Simulation summary

formula  space group  system  method  remark  result
NiAs-type scandium monotelluride  -  +2% strain along [1-100], no Poisson relaxation  DFT (r2SCAN)  -  calculated electronic band gap 0.0 eV
Mn2AlSi  #123  -  AM05  doubtful: it includes the strain energy of another functional's geometry  ΔH_f -0.4 eV atom⁻¹
AlB3As2P2  #42  -  PET-OMat-S (machine-learned potential)  -  V/N 15 Å³ per atom
CaPbWO6  #149  -  PET-MAD-S 1.6 (machine-learned potential)  -  bulk modulus B 99 GPa
RbKAgAs  #11  -  r²SCAN+rVV10  -  V/N 30 Å³ per atom
Zr4InO2Se  P-6m2  -  DFT (LDA)  -  V/N 16 Å³ per atom
Mn8FeCoGa2  P-1  -  DFT (PBEsol)  doubtful  ΔH_f -0.1 eV atom⁻¹
MgPt2In  #139  +1.5% biaxial strain parallel to (001)  optB88-vdW  -  V/N 17 Å³ per atom
monoclinic arsenic triselenide  -  -3% strain along [001], no Poisson relaxation  r²SCAN+D3(BJ)  -  total energy per atom referenced to zero strain 6.891 meV atom⁻¹; σ_uniaxial (tensile > 0) -2.888 GPa
SrCaNb2N2O4  #107  -  Hartree-Fock  doubtful: the cell and its end members may not have kept one structure  alloy formation enthalpy from the P4mm parent compounds SrNbNO2 and CaNbNO2 1.568 meV atom⁻¹
BaSrCuO2Se  #139  -  HSEsol  -  DOS within ~0.4 eV of E_F 0.198 states/eV per atom
SnZnS2  #160  +0.75% biaxial strain parallel to (0001)  rev-vdW-DF2  -  V/N 25 Å³ per atom